First-principles data

r²SCAN ΔSCF on r²SCAN+rVV10 geometries gives a surface Ta atom (bonded to 5 N, and to F of the adsorbate; 0.5 Å below the adsorbate-free surface's top heavy atom; one of 2 alike) beside reacted NF3 (split into N (on Ta) and 3 × F (on Ta)) on bare, distorted (100) surface of cubic TaN (coverage = 0.65/nm2) (remark: its lab check passed, but had no case like this; the thin slab distorts; the surface is metastable, as it has a lower form; the slab is probably too thin, so it may be 0.4 eV off; its calibration, in a metal, may not carry over; other products may be lower) a Ta 4f7/2 core-level binding energy (CLBE, Fermi-level reference, aligned to one measured peak) of 24.34 eV.